Sr2Ag2InH4 in Immm, orthorhombic by r2SCAN -> calculated density 5.36 g cm⁻³, atomisation energy per atom 2.65 eV atom⁻¹, DOS at the Fermi level 0.277 per eV per atom
Li8V2O9 in P-1, triclinic by r2SCAN -> formation energy per atom -2.4 eV atom⁻¹
ScTa2CoB4 in Immm, orthorhombic by r2SCAN -> formation energy per atom -0.5 eV atom⁻¹
Bi2GaAlO6 in Cm, monoclinic, element: O, temperature: 1200, vacancies: 2 by PET-MAD, by classical dynamics -> log₁₀ of the oxygen self-diffusion coefficient (or its upper limit) from molecular dynamics with a universal machine-learning potential at 1200 K with 2% of O sites vacant -6.65 cm²/s, log₁₀ O-ion conductivity (or upper bound) at 1200 K with 2% O vacancies from MD with a universal interatomic potential -0.95 S/cm, activation energy of oxygen self-diffusion with 2% vacancies on the oxygen sublattice from molecular dynamics with a universal machine-learning interatomic potential 0.50 eV
TmPdSn in P-62m by PBE -> atomic volume 21 Å^3/atom
Na2CuFe2O6 in P1 by r2SCAN -> calculated density 4.36 g cm⁻³, signed distance to the hull of all other phases (positive above) 69 meV per atom, atomisation energy per atom 4.35 eV atom⁻¹
KVCl3 in P63/mmc by PBE+U -> magnetization M 0.0 μ_B/atom
TiPt2Be in P6_3/mmc, hexagonal by r2SCAN -> K0 201 GPa
Ce2Ni2Sn in Immm, orthorhombic by r2SCAN -> calculated density 8.12 g cm⁻³, signed distance to the hull of all other phases (positive above) 53 meV per atom, atomisation energy per atom 4.60 eV atom⁻¹, DOS at the Fermi level 1.20 per eV per atom
RbCr5Te4Se4 in C2/m by r2SCAN -> calculated smallest valence-to-conduction band separation at the same k-point 0.46 eV
Li5V3O8 in C2/c, monoclinic by PBEsol+U (remark: without LO-TO splitting) -> highest Γ-point phonon frequency 696 cm^-1
LiCrTe2 in I4_1/amd, tetragonal by r2SCAN -> atomic volume 24 Å^3/atom